{"formula": "TaTi₃Si₄", "sg": "Pm, #6", "xc": "SevenNet-l3i5 (machine-learned potential)", "bulk modulus B [GPa]": 161}